Q: What does HSE06-D3(BJ)//r2SCAN+rVV10 give for the reaction Ru(tmm)(CO)3 → Ru(tmm)(CO)2* + CO (Ru(tmm)(CO)3 = tricarbonyl(trimethylenemethane)ruthenium) at a full inhibitor layer of trimethoxy(propyl)silane (bound by Si(nPr)(OMe)3 + H* → SiC5H13O2* + CH4O; 2.8 per nm²), less one molecule per cell, on amorphous SiO2 surface bearing 4.1 OH groups per nm² (1.45 nm² cell) (remark: not checked against measurements; an unconfirmed saddle; one patch of a glass that a learned potential made; the slab has a lower form)?
A: The transition-state energy (relative to the separated reactants) is 1.14 eV, the activation barrier (from the adsorbed state) is 1.99 eV and the shift of the transition-state energy by the inhibitor (inhibited less uninhibited surface, each at its best site) is 0.20 eV.